Calculated properties

Ba7CuNb16O48 (space group P1) | r2SCANh (remark: the magnetic order is undecided) | magnetization M 0.0 μ_B/atom